| crystal | space group | method | remark | net spin moment [μB/atom] |
|---|---|---|---|---|
| Cs2PtTe3 | Cmcm | r²SCAN+rVV10 | - | 0.0 |
| monoclinic Ba7AgNb16O48 | Pm | r²SCANh | the magnetic order is undecided | 0.0 |